DFT results

Crystal & Symmetry & Case & Method & Remark & Result \\
\hline
alpha-AlF3 & R-3c & interstitial Ti & HSE06 hybrid DFT & a lower state may be missing; the guest may have taken a host atom's site; less sure for a partly filled d or f shell; the carriers may be the host's own; a charge may not be stable; the host's gap may be too narrow; this method missed its lab check & transition level (4+/3+) above E_v 1.81 eV; transition level (4+/3+) below E_c 8.73 eV \\
free-standing 2H-MoSe₂ monolayer with Ir at the Mo site & - & - & r2SCAN+rVV10 & such values missed their lab check & acceptor level (0/1−) above E_v 1.45 eV; acceptor level (0/1−) below E_c 0.12 eV; vacuum-referenced (0/-1) charge transition level -4.13 eV; double acceptor level (1−/2−) above E_v 2.14 eV; double acceptor level (1−/2−) below E_c -0.57 eV; vacuum-referenced (-1/-2) charge transition level -3.44 eV \\
ordered Hf₀.₅Zr₀.₅O₂ & P2₁ & substitutional C impurity at the Hf site (CHf), an ordered alloy & r2SCAN with HSE06 band edges & the host's gap may be too narrow; the carriers probably lie mostly on the host's atoms & transition level (0/2−) above E_v 4.11 eV; transition level (0/2−) below E_c 1.60 eV \\
freestanding monolayer 2H-MoTe₂ with OH at the Te site & - & - & r2SCAN+rVV10+SOC & such values missed their lab check & double acceptor level (1−/2−) above E_v 1.67 eV; double acceptor level (1−/2−) below E_c -0.64 eV; vacuum-referenced (-1/-2) charge transition level -3.27 eV \\
Ag on Sn's site in free-standing monolayer SnO & - & - & r2SCAN+rVV10 & such values missed their lab check & double acceptor level (1−/2−) above E_v 3.72 eV; double acceptor level (1−/2−) below E_c -0.30 eV; vacuum-referenced (-1/-2) charge transition level -2.13 eV \\
alpha-Al₂O₃ & R3̄c & Ta interstitial (Taᵢ) & r2SCAN with HSE06 band edges & a lower state may be missing; spin-orbit coupling matters here, and is left out; less sure for a partly filled d or f shell; the host's gap may be too narrow & donor level (1+/0) above E_v 7.04 eV; donor level (1+/0) below E_c 1.06 eV; transition level (0/2−) above E_v 7.33 eV; transition level (0/2−) below E_c 0.77 eV \\
4H-SiC & P6₃mc & C–O defect pair (CSi–OC), in its lowest form at each charge & DD-r2SCAN & not checked against measurements & donor level (1+/0) above E_v 2.71 eV; rate of change with pressure of E_T − E_V for the (+1/0) level 1 meV/GPa; pressure derivative of the (+1/0) level depth below the conduction-band minimum 2 meV/GPa \\
InGaZnO₄ & P2/m & Li–vacancy defect pair (LiZn–VIn), with its cations ordered, on the In site with 6 O neighbours at a mean 2.19 Å, net spin 3 μB at charge +1 and 2 μB at charge 0 & HISS & the same atoms are lower as another defect; this method missed its lab check & donor level (1+/0) above E_v 0.92 eV; donor level (1+/0) below E_c 3.12 eV \\
cubic GaP & - & Cr interstitial (Crᵢ) & DD-RSH-CAM & a lower state may be missing; a less sure level; may be too deep; less sure for a partly filled d or f shell; this method missed its lab check & donor level (1+/0) above E_v 2.26 eV; donor level (1+/0) below E_c 0.05 eV \\
cubic In₂O₃ & - & F interstitial (Fᵢ), in its lowest form at each charge & HSE06 hybrid DFT & the same atoms are lower as another defect; not checked against measurements & donor level (1+/0) above E_v 0.26 eV; rate of change with pressure of E_T − E_V for the (+1/0) level -9 meV/GPa; pressure derivative of the (+1/0) level depth below the conduction-band minimum 46 meV/GPa \\
double Se vacancy on adjacent sites of one atomic plane in an isolated puckered GeSe monolayer & - & - & r2SCAN+rVV10+SOC & such values missed their lab check & double donor level (2+/1+) above E_v -0.51 eV; double donor level (2+/1+) below E_c 2.08 eV; vacuum-referenced (+2/+1) charge transition level -5.48 eV; double acceptor level (1−/2−) above E_v 1.52 eV; double acceptor level (1−/2−) below E_c 0.05 eV; vacuum-referenced (-1/-2) charge transition level -3.45 eV \\
an extra Be atom in amorphous Al2O3 & - & mean over cells' lowest sites & HSE06 on r2SCAN geometries & not checked against measurements; a learned potential made the glass; a charge between them is left out, as it didn't stay on the guest & transition level (2+/0) above E_v 4.43 eV \\